Computed values

SrO6Br2 (C2/c) was studied in GGA-PBEsol, where its calculated band gap equals 4.00 eV.
Within HSE, Ta3 W2 (I4/mmm, tetragonal) is found to have a calculated band gap of 0.00 eV.
Within HSE, ordered MgS0.25Se0.75 (Amm2, orthorhombic) (under biaxial strain of +3.6% in the (001) plane, other dimensions fixed) is found to have a calculated band gap of 3.30 eV.
Within HSE, C2 Si1 Sn1 Ti4 (P-6m2, hexagonal) (-1% strain applied along the [11-20] axis) is found to have a calculated band gap of 0.00 eV.
Ba1 F1 P1 Ru1 (P4/nmm, tetragonal) (uniaxially strained by +2% along [100], zero transverse strain) was studied in LDA, where its calculated band gap equals 0.00 eV.
Within HSE, Ti3Si5C8 (P3m1) (-2% biaxial strain in the (11-20) plane) is found to have a calculated band gap of 1.55 eV.
Within GGA-PBEsol, C4 Ta1 Ti2 V3 (P-3m1, trigonal) (under 16 GPa pressure) is found to have a calculated band gap of 0.00 eV.
Ag2 Sb1 Se4 Sn1 (P2/m, monoclinic) (biaxially strained by -1.2% in the (001) plane) was studied in r2SCAN+D3(BJ), where its calculated band gap equals 0.00 eV.
Within r²SCAN, Co4 Ga3 Ge1 (R-3m, rhombohedral) (in the Co4Ga3Sn lattice) is found to have a calculated band gap of 0.00 eV.
Within rVV10, Mg1 Mn1 Si1 (P4/nmm, tetragonal) (+2.4% strain applied along the [001] axis) is found to have a calculated band gap of 0.00 eV.
Be4 Cd2 Se3 Te3 (P3m1, trigonal) (biaxially strained by +2.4% in the (0001) plane) was studied in HSE, where its calculated band gap equals 1.46 eV.
Cd6 S2 Se3 Te1 (Cm, monoclinic) was studied in r2SCAN+rVV10, where its calculated band gap equals 0.75 eV.
C10H10Cl4N2Pt (C2/m, monoclinic) (under 1.5 GPa pressure) was studied in r2SCAN+rVV10, where its calculated band gap equals 1.09 eV.
Within MS0, Pt3 Re1 Si4 Y2 (P-4m2, tetragonal) is found to have a calculated band gap of 0.00 eV.
Au1 Ni1 Pd1 Zn3 (I4/mmm, tetragonal) (biaxially strained by -1.5% in the (110) plane) was studied in HSEsol, where its calculated band gap equals 0.00 eV.
Measurements on unstrained In2 O4 Sr1 (tunnel structure, Pnma) find a band gap of 3.6 eV. Within HSEsol, In2 O4 Sr1 (Ama2, orthorhombic) (biaxially strained by +0.75% in the (001) plane) is found to have a calculated band gap of 2.71 eV.
Within HSE06+D3, Ag2BiSbS2Cl4 (Amm2) is found to have a calculated band gap of 1.90 eV.
Al1 Ti5 (Cmmm, orthorhombic) (biaxially strained by -0.8% in the (001) plane) was studied in GGA-PBEsol, where its calculated band gap equals 0.00 eV.
Within HSE, SrLaFe2O5 (P4/mmm) is found to have a calculated band gap of 0.00 eV.
Within DD-r2SCANH, ordered Al0.5Ga0.5Te (Cm, monoclinic) is found to have a calculated band gap of 1.66 eV.
C3 Ge1 Pb8 (P3m1, trigonal) (biaxially strained by +0.5% in the (0001) plane) was studied in r2SCAN+rVV10, where its calculated band gap equals 0.00 eV.
Within evGW0@r2SCAN, F6 N1 Na1 Rb2 (Fm-3m, cubic) is found to have a calculated band gap of 6.06 eV.
Measurements on unstrained B1 Ta2 (C16 (Al2Cu type), I4/mcm) find a band gap of 0 eV (a metal, no gap). Within GGA-PBEsol, B1 Ta2 (I4/mcm, tetragonal) (+3% strain applied along the [100] axis) is found to have a calculated band gap of 0.00 eV.
Within mBJ, ordered SnSe0.75Te0.25 (Cmmm, orthorhombic) (biaxially strained by +2.4% in the (010) plane) is found to have a calculated band gap of 0.00 eV.